transition-state theory on HSE06-D3(BJ)//r²SCAN+rVV10 predicts that the reaction [C4H10O3P]* + Ru(PhEt)(Et-chd) → [C4H10O3P]Ru(PhEt)* + Et-chd (Ru(PhEt)(Et-chd) = (1-ethyl-1,4-cyclohexadiene)(ethylbenzene)ruthenium) at a full inhibitor layer of butylphosphonic acid (bound by BuPO3H2 + OH* → PC4H10O3* + H2O; 3.4 per nm²), less one molecule per cell, on amorphous SiO₂ with 4.1 OH/nm² (lateral cell area 1.45 nm², under 10 Pa of gas) (remark: not checked against measurements; a spectator ligand has slipped on or left its metal; from a constrained structure, not a true saddle; one patch of a glass that a learned potential made; the constraint may raise the top; the products lie above the transition state; the separated products may be too high; the slab has a lower form; with estimated vibrations) has a log10 of the net rate per site in s⁻¹, ignoring competing reactions (150 °C) of -22.0, a log10 of the net rate per site in s⁻¹, ignoring competing reactions (250 °C) of -18.2 and a log10 of the net rate per site in s⁻¹, ignoring competing reactions (350 °C) of -15.6.